DFT results

Within r²SCAN, the (110) surface of CuTe2 (Pa-3) (ending in half a plane of Te over CuTe, Te and CuTe) is found to have an outward shift δz of outer Te atoms with respect to mid-slab of 0.03 angstrom.

Within r2SCAN+rVV10, monoclinic Sr$_{2}$CaSnTe$_{4}$(111) (P2/m, no. 10) (Sr$_{2}$CaSnTe$_{4}$-terminated, with Sr$_{2}$CaSnTe$_{4}$ beneath, from the bulk band edges) is found to have an EA of 2.53 eV.

The (001) surface of ZrMo2O8 (C2/c) (ending in O over O and O) was studied in r²SCAN, where its γ$_{surf}$ equals 0.56 J/m2.

Within PBE0, the complex formed by an oxygen self-interstitial and a gallium dopant on an aluminum site in sapphire (Al$_{2}$O$_{3}$) (remark: some electrons of Ga_Al–O_i(-4) may be the host's own; Ga_Al–O_i(-4) may not be converged) is found to have a (4−/2−) defect level above the top of the valence band of 7.96 eV.

Within r²SCAN, monoclinic Fe$_{2}$Co$_{3}$Ni$_{2}$(112) (C2/m, no. 12) (Fe$_{2}$Co$_{3}$Ni$_{2}$-terminated, with Fe$_{2}$Co$_{3}$Ni$_{2}$ beneath) is found to have a work function φ of 4.92 eV.

Within r²SCAN, the (11-1) surface of TiGeSi (C2/c) (ending in Ge over Si) is found to have an outward shift δz of outer Ge atoms with respect to mid-slab of -0.24 angstrom.

hexagonal BaAgZn(10-11) (P-6m2, no. 187) (Ag-terminated, with Ba beneath and, on the other side, Zn-terminated, with Ba beneath) was studied in r²SCAN, where its surface energy γ̄ (mean of top and bottom surfaces) equals 0.52 J/m2 and its mean tensile surface stress τ (in-plane average) equals 0.1 N/m.

Within DD-RSH-CAM, Se vacancy in Zn4SeS3 (P-43m) is found to have a (0/2+) defect level above the top of the valence band of 1.78 eV, a (0/2+) defect level below the bottom of the conduction band of 1.96 eV, a (1−/0) defect level above the top of the valence band of 3.34 eV, a (1−/0) defect level below the bottom of the conduction band of 0.41 eV, a (2−/1−) defect level above the top of the valence band of 3.50 eV and a (2−/1−) defect level below the bottom of the conduction band of 0.25 eV.

Within r2SCAN+U, orthorhombic Sr$_{4}$Mn$_{3}$O$_{10}$(100) (Cmce, no. 64) (terminated by half a plane of O, with 2 O and Sr$_{4}$Mn$_{3}$O$_{4}$ beneath) is found to have a γ$_{surf}$ of 1.19 J/m2.

Within r²SCAN, the Ge–Zr antisite pair in hexagonal Zr$_{5}$Ge$_{3}$ (P6$_{3}$/mcm, no. 193) (charge: 0) (remark: ends as another defect, in which an exchanged atom lies far from the site that it was given) is found to have a defect formation energy E$_{form}$ of a closely spaced antisite pair of 5.05 eV.

Within r2SCAN+rVV10, tetragonal La$_{4}$Bi$_{2}$O(101) (I4/mmm, no. 139) (LaO-terminated, with La beneath and, on the other side, La-terminated, with Bi beneath) is found to have a surface energy γ̄ (mean of top and bottom surfaces) of 0.94 J/m2 and a mean tensile surface stress τ (in-plane average) of 0.9 N/m.

Al on C's site next to B on C's site in C (Fd-3m) was studied in HSE (remark: shallow levels aren't counted), where its highest thermodynamically stable charge state equals 1 e and its minimum stable charge equals -2 e.

Within r2SCAN with HSE06 band edges, a barium vacancy in hexagonal BaAl(BO$_{3}$)F$_{2}$ (P-62c, no. 190) (in the growth environment that most promotes this defect) is found to have a charge-state +1 formation energy (E$_{F}$ at the VB maximum) of 5.08 eV, a charge-state -1 formation energy (E$_{F}$ at the VB maximum) of 6.54 eV and a charge-state -2 formation energy (E$_{F}$ at the VB maximum) of 8.81 eV.

A vanadium dopant on a tantalum site in tetragonal AgCu$_{2}$TaSe$_{4}$ (P-42m, no. 111) was studied in r2SCAN+rVV10 with HSE06 band edges, where its number of unpaired electrons (q = 0) equals 0.00 and its number of unpaired electrons (q = -1) equals 1.

Within r2SCAN with HSE06 band edges, Al on Si's site in BaY4Si5O17 (P21/m) (site 2e at 0.06 0.25 0.78) (remark: further charges may be stable) is found to have a (1−/0) defect level above the top of the valence band of 1.39 eV and a (1−/0) defect level below the bottom of the conduction band of 5.26 eV.

Within r2SCAN+rVV10, monoclinic VS$_{3}$ (P2$_{1}$/m, no. 11) is found to have a cell volume per atom of 17.1 Å^3/atom.